GGA-PBE gives Al2 Ba1 Bi2 O12 Pb3 (space group I4mm) (remark: doubtful) a DOS within ~0.4 eV of EF of 0.206 states/eV per atom.